DFT results

ordered Mg0.5Cd0.5Se (P-4m2) was studied in WC (remark: doubtful: it includes the strain energy of another functional's geometry), where its ΔH_mix relative to CdSe (F-43m) and MgSe (F-43m) equals 1.959 meV per atom.